Calculations on Mn at the Cu Σ11 (113) symmetric tilt GB with [1-10] tilt axis (fcc) (area per solute atom of 0.85 nm²) with r²SCAN (remark: not checked against measurements) yield a FS segregation energy with the solute in its most stable site on either fracture surface, substitutional site in bulk Cu as zero (negative = bound) of -0.16 eV.